triclinic C18H10Cl2O2S2 (P-1) by HSE06+D3(BJ) (remark: doubtful) → mean electron effective mass 5.05 electron masses
α-SrSiO3 (C2/c), +2.4% uniaxial strain along [010] by PBEsol → mean electron effective mass 0.46 electron masses
Na2HI (P4/mmm) by MS0 → mean electron effective mass 0.44 electron masses
triclinic C6H8O4 (P1), at 1 GPa by r2SCAN (remark: doubtful) → mean electron effective mass 2.39 electron masses
rhombohedral CuK4RbAs2 (R-3m) by r2SCAN → mean electron effective mass 0.23 electron masses
hexagonal HgRbNO3Cl2 (P63/mmc) by PBEsol → mean electron effective mass 1.04 electron masses
monoclinic C4H3N3 (Pc) by r²SCAN+D3(BJ) (remark: doubtful) → mean electron effective mass 3.42 electron masses
monoclinic CuBS2 (P21), +0.75% uniaxial strain along [001] by PBEsol → mean electron effective mass 0.76 electron masses
Cu2Bi2ZrO4Se2 (I4/mmm) by r²SCAN+D3(BJ) → mean electron effective mass 0.22 electron masses
triclinic C18H4F4N4S4 (P-1), at 3 GPa by r²SCAN+D3(BJ) (remark: doubtful) → mean electron effective mass 1.46 electron masses
rhombohedral CdS (cadmium sulfide) (R3m), at 4.5 GPa by r²SCAN+SOC → mean electron effective mass 0.16 electron masses [experiment: CdS (wurtzite, zincblende) at ambient pressure: electron mass 0.21 m_e (300 K)]
RbHg2InTe4 (I222) by vdW-DF-cx → mean electron effective mass 0.25 electron masses